DFT (PBE) predicts that Si4Ge3C (space group P3m1, trigonal) (remark: doubtful: the cell and its end members may not have kept one structure) has a formation energy referenced to the P63mc phases of SiC and SiGe of 332.6 meV atom⁻¹.